compound & space group & system & functional & remark & result \\
\hline
Zn$_{2}$AlTe$_{4}$ & P$\bar{4}$2m & - & DFT-LDA & - & electronic density of states near the Fermi level (within about 0.4 eV) 0.510 states/eV per atom \\
Y$_{3}$GeTe$_{2}$(010) slab & C2/m & film thickness 12.7 Å & HSE & doubtful: it includes the strain energy of another functional's geometry & surface formation energy 1.4 J m⁻² \\
BiAs$_{3}$S$_{6}$ & P2$_{1}$/m & - & HSE06+D3 & - & calculated smallest direct gap 1.582 eV \\
Ba$_{2}$TaAs$_{3}$ & Cmcm & - & PET-OMAD-S (machine-learned potential) & doubtful: it relaxed to a cell whose proportions differ from the given one's by over 8% & Hill shear modulus 24.83 GPa; VRH-averaged elastic modulus E 63.35 GPa; Poisson's ratio (Voigt–Reuss–Hill average) 0.276; v$_{L}$ (polycrystal) 3.453 km s⁻¹; polycrystalline transverse sound velocity 1.921 km s⁻¹; elastic Debye temperature θ$_{D}$ 209.8 K \\
Sr$_{12}$Ag$_{2}$MgIn & Cmmm & - & GGA-PBEsol & doubtful: it relaxed to a cell whose proportions differ from the given one's by over 8% & formation energy -0.1 eV per atom \\
vanadium dioxide(100) slab & I4/m & film thickness 15.0 Å & r²SCAN & - & surface formation energy 0.6 J m⁻² \\
CoSeBr & Pmmn & - & TASK & doubtful & spin polarisation near the Fermi level 32.43 % \\
FeCo$_{5}$Ga$_{2}$ & I4/mmm & neutral Fe-site vacancy, simulation box of 32 atoms & GGA-PBEsol & - & electronic density of states near the Fermi level (within about 0.4 eV) 0.917 states/eV per atom; spin polarisation near the Fermi level -50.80 %; cell spin magnetic moment 32.4 μ_B; max. atomic spin moment m$_{s}$ 2.739 μ_B \\
Pb2Sn2SSe3 & P4mm & (110) surface, 9.0 Å film & GGA-PBEsol & - & surface formation energy 0.3 J m⁻² \\
In2Ga3BAs6 & Pm & - & GGA-PBEsol & - & R at 589 nm 41.46 %; real part of the complex refractive index at 589 nm 4.217; k at 589 nm 1.264; real part of the complex refractive index at 193 nm 1.073; k at 193 nm 2.545 \\
Fe2AlSi & Pm-3m & neutral Si vacancy (site 2 of 2), 32-atom cell & r²SCAN & - & average outward displacement of the defect's nearest neighbors -0.075 Å; largest host-atom relaxation distance 0.075 Å \\
α-molybdenum diboride & - & neutral Mo-site vacancy, Mo-rich limit, 24-atom supercell & PET-OMAD-S (machine-learned potential) & - & ΔE$_{f}$ 0.1 eV \\